crystal, symmetry, theory, result
ZrRh6Ge4, P-6m2, HSE06, C33 300.8 GPa; C44 100.5 GPa; Poisson's ratio (Voigt–Reuss–Hill average) 0.327
Ca2Mg3Zn, P63/mmc, PBEsol, C33 69.35 GPa; C44 22.61 GPa; Poisson's ratio (Voigt–Reuss–Hill average) 0.233; longitudinal wave velocity of the polycrystalline aggregate 5.170 km/s; polycrystalline shear wave velocity 3.052 km/s; θ_D^el 344.0 K
HfTa2Ge2, P4/mbm, r²SCAN, C33 296.1 GPa; C44 119.2 GPa; Poisson's ratio (Voigt–Reuss–Hill average) 0.254; longitudinal wave velocity of the polycrystalline aggregate 4.965 km/s; polycrystalline shear wave velocity 2.851 km/s; θ_D^el 366.1 K
Ti3Cu3S8, R-3m, PBEsol, C33 162.1 GPa; C44 18.46 GPa; Poisson's ratio (Voigt–Reuss–Hill average) 0.371; longitudinal wave velocity of the polycrystalline aggregate 5.821 km/s; polycrystalline shear wave velocity 2.634 km/s; θ_D^el 343.6 K